Simulation summary

According to r2SCAN+rVV10, MgSr2BaCl8 [P2/m, #10] has a quadrupole coupling size (Sr) of 21.2 MHz, a highest NQR line (Sr) of 3.53 MHz, a field gradient Vzz (Mg) of 0.38 ×10²¹ V/m², a field gradient's asymmetry (Mg) of 0.14, a quadrupole coupling size (Mg) of 1.84 MHz and a highest NQR line (Mg) of 0.549 MHz.

According to r²SCAN, Ag3CaSr [Cmcm, #63] has a quadrupole coupling size (Ca) of 0.386 MHz and a highest NQR line (Ca) of 0.076 MHz.

At the r2SCAN+rVV10 level, MnTaS4 [P2/m] shows a quadrupole coupling size (Ta) of 1142 MHz and a highest NQR line (Ta) of 226 MHz.

At the r²SCAN level, IrK2Rb2O4 [C2/m, #12] shows a quadrupole coupling size (K) of 5.29 MHz, a highest NQR line (K) of 2.83 MHz, a field gradient Vzz (O) of -7.46 ×10²¹ V/m², a field gradient's asymmetry (O) of 0.09, a quadrupole coupling size (O) of 4.62 MHz and a highest NQR line (O) of 1.38 MHz.

According to r²SCAN, BaRh2Cu [R3m] has a quadrupole coupling size (Cu) of 27.0 MHz and a highest NQR line (Cu) of 13.5 MHz.

At the r²SCAN level, Ga5Ru2Sr [Immm, #71] shows a quadrupole coupling size (Ru) of 57.4 MHz and a highest NQR line (Ru) of 15.6 MHz.

According to r²SCAN, Sc5GeBi2 [Pnma, #62] has a quadrupole coupling size (Bi) of 112 MHz and a highest NQR line (Bi) of 17.3 MHz.

At the r²SCAN level, Ba2Ni2Zn [Immm] shows a quadrupole coupling size (Ni) of 9.32 MHz, a highest NQR line (Ni) of 4.84 MHz, a field gradient Vzz (Zn) of -8.03 ×10²¹ V/m², a field gradient's asymmetry (Zn) of 0.63, a quadrupole coupling size (Zn) of 23.7 MHz and a highest NQR line (Zn) of 6.66 MHz.

According to r²SCAN, CuMnLaGe2 [I-4m2, #119] has a quadrupole coupling size (Mn) of 14.3 MHz, a highest NQR line (Mn) of 4.30 MHz, a field gradient Vzz (Cu) of 0.03 ×10²¹ V/m², a field gradient Vzz (Ge) of 9.61 ×10²¹ V/m², a field gradient's asymmetry (Ge) of 0.77 and a quadrupole coupling size (Ge) of 45.5 MHz.

At the r2SCAN+U level, NiCu2O4 [I41/a, #88] shows a quadrupole coupling size (Ni) of 40.0 MHz, a highest NQR line (Ni) of 20.0 MHz, a field gradient Vzz (O) of -10.8 ×10²¹ V/m², a field gradient's asymmetry (O) of 0.53, a quadrupole coupling size (O) of 6.67 MHz and a highest NQR line (O) of 1.91 MHz.

At the r²SCAN level, Pd9MnCr2 [P4/mmm, #123] shows a quadrupole coupling size (Mn) of 0.964 MHz and a highest NQR line (Mn) of 0.289 MHz.

At the r²SCAN level, MgZrPd2Ag2In2 [P-4m2] shows a quadrupole coupling size (Zr) of 9.24 MHz, a highest NQR line (Zr) of 2.77 MHz, a field gradient Vzz (Pd) of 2.28 ×10²¹ V/m², a field gradient's asymmetry (Pd) of 0.71, a quadrupole coupling size (Pd) of 36.5 MHz and a highest NQR line (Pd) of 10.1 MHz.

According to r²SCAN, Rh5TiAs [P4/mmm, #123] has a quadrupole coupling size (As) of 34.8 MHz and a highest NQR line (As) of 17.4 MHz.

According to r²SCAN, Ga4Ti2Er [I4/mmm, #139] has a quadrupole coupling size (Ga) of 27.5 MHz and a highest NQR line (Ga) of 14.1 MHz.

At the r2SCAN+U level, CuAg2BrCl3 [R-3m, #166] shows a quadrupole coupling size (Br) of 144 MHz, a highest NQR line (Br) of 72.1 MHz, a field gradient Vzz (Cl) of 8.77 ×10²¹ V/m², a field gradient's asymmetry (Cl) of 0.16, a quadrupole coupling size (Cl) of 17.3 MHz and a highest NQR line (Cl) of 8.70 MHz.

At the r²SCAN level, Bi2Ba2Si4O13 [C2/c, #15] shows a quadrupole coupling size (Bi) of 260 MHz and a highest NQR line (Bi) of 42.6 MHz.

At the r²SCAN level, SrCa2AuN [P4/mmm] shows a quadrupole coupling size (Ca) of 11.2 MHz, a highest NQR line (Ca) of 2.40 MHz, a field gradient Vzz (N) of 0.50 ×10²¹ V/m², a field gradient's asymmetry (N) of 0.00, a quadrupole coupling size (N) of 0.246 MHz and a highest NQR line (N) of 0.184 MHz.

At the r2SCAN+U level, TiCoSr2O6 [Fm-3m, #225] shows a quadrupole coupling size (Co) of 134 MHz, a highest NQR line (Co) of 28.6 MHz, a field gradient Vzz (Ti) of 0.015 ×10²¹ V/m², a field gradient's asymmetry (Ti) of 0.12, a quadrupole coupling size (Ti) of 0.089 MHz and a highest NQR line (Ti) of 0.019 MHz.

At the r²SCAN level, ZnIr2ZrLa [I-4m2, #119] shows a quadrupole coupling size (Zr) of 12.8 MHz, a highest NQR line (Zr) of 3.84 MHz, a field gradient Vzz (Zn) of 0.13 ×10²¹ V/m², a field gradient's asymmetry (Zn) of 0.00, a quadrupole coupling size (Zn) of 0.398 MHz and a highest NQR line (Zn) of 0.119 MHz.

According to r2SCAN+rVV10, CoK5O2S [P4/mmm, #123] has a quadrupole coupling size (O) of 0.574 MHz, a highest NQR line (O) of 0.172 MHz, a field gradient Vzz (S) of -0.70 ×10²¹ V/m², a field gradient's asymmetry (S) of 0.00, a quadrupole coupling size (S) of 1.17 MHz and a highest NQR line (S) of 0.583 MHz.

According to r²SCAN, PtMn3N antiperovskite has a quadrupole coupling size (N) of 0.454 MHz and a highest NQR line (N) of 0.340 MHz.

According to r²SCAN, ZrGe2O6 [P-31m, #162] has a quadrupole coupling size (Ge) of 7.02 MHz, a highest NQR line (Ge) of 1.17 MHz, a field gradient Vzz (O) of -8.57 ×10²¹ V/m², a field gradient's asymmetry (O) of 0.27, a quadrupole coupling size (O) of 5.30 MHz and a highest NQR line (O) of 1.57 MHz.

According to r²SCAN, In6MgCa2 [P-3m1, #164] has a quadrupole coupling size (Mg) of 2.87 MHz, a highest NQR line (Mg) of 0.860 MHz, a field gradient Vzz (In) of -5.70 ×10²¹ V/m², a field gradient's asymmetry (In) of 0.81, a quadrupole coupling size (In) of 106 MHz and a highest NQR line (In) of 16.8 MHz.

According to r²SCAN, Cu2Pd5Mn [I4/mmm, #139] has a quadrupole coupling size (Cu) of 10.4 MHz and a highest NQR line (Cu) of 5.55 MHz.